Simulation summary

Calculations on the band of the bend of OH bonded to Si (mixed with the Si-O stretch of OH bonded to Si; motion of the slab's own bonds; the lower in wavenumber of 2 such; 2 modes per cell) at the reacting site after the step La-O-H* + HfCl4 → La-O-HfCl3* + HCl (earlier: LaCp3 binds at O-H and loses Cp as CpH, then H2O replaces the grafted group's Cp with OH, releasing CpH (twice)) on (101) surface of α-cristobalite SiO₂ with 4.9 Q³ silanols/nm² (1.6 nm² cell) with rev-vdW-DF2 (remark: such values missed their lab check in r2SCAN+rVV10; the product may have lower forms; less sure, as it couples to atoms that were held) yield an intensity-weighted ⟨ν̃_harm⟩ of 831 cm⁻¹.